DFT results

Q: What does r²SCAN give for monoclinic GaIn₂Ag₃Se₆ (C2, monoclinic)?
A: The lattice thermal conductivity along a at 300 K by the Boltzmann equation in r2SCAN is 0.66 W/(m K), the lattice thermal conductivity along b at 300 K by the Boltzmann equation in r2SCAN is 0.57 W/(m K), the lattice thermal conductivity along c at 300 K by the Boltzmann equation in r2SCAN is 0.70 W/(m K), the free path beyond which half of the heat is carried at 300 K by the Boltzmann equation in r2SCAN is 19.1 nm, the mean lattice thermal conductivity with one isotope of each element at 300 K by the Boltzmann equation in r2SCAN is 0.65 W/(m K) and the share of the heat-carrying phonons' scattering that is by four-phonon collisions at 300 K by the Boltzmann equation in r2SCAN is 30.2 %.